DFT results

At the r2SCAN+U level, BaNi2Cl6 (P-31m) shows a density of 3.35 g cm⁻³ and an energy relative to competing phases of 56 meV per atom.
According to r2SCAN, FeNi3Ge3As (Pm) has a volume of 13 Å³/atom.